Calculated properties

KLi3Ni4F12 [Im-3, No. 204] by r²SCAN+U -> calculated smallest direct gap 5.18 eV
Ba2YMn2F11 [P3_2, No. 145] by r²SCAN+U -> m*h,∥c 30 m0
Pt3Ge4 [C2/m, No. 12] by r2SCAN -> N(EF) with SOC 0.30 per eV per atom
Rb3AuGe4 [Pmmn, No. 59] by r2SCAN -> pressure coefficient of the band gap dE_g/dP -40.3 meV/GPa, calculated hydrostatic deformation potential of the gap (dE_g/dlnV) 0.75 eV, calculated rate of change of the minimum vertical gap with the natural logarithm of volume -0.44 eV, incompressibility K 18.7 GPa
Hg4I [C2/m, No. 12] by r²SCAN+rVV10 -> ΔEf -0.10 eV per atom
La2Mg4IrPt [Amm2, No. 38] by r2SCAN -> reflectance at 450 nm 52 %, reflectance at 550 nm 54 %, reflectance at 633 nm 54 %, reflectance at 650 nm 54 %
BaU2Te5 [I4/mcm, No. 140] by r²SCAN+rVV10 shifted to the HSE06 gap -> n∞ 3.74, high-frequency dielectric constant ε∞ 14.0, refractive index at 589 nm 3.41, static electronic birefringence 0.686, birefringence at 589 nm 0.418, photon energy hν at the 1 per micron onset of direct absorption 0.85 eV
TaNb2Si6 [C222, No. 21] by r2SCAN -> C44 147 GPa, C55 147 GPa, C66 153 GPa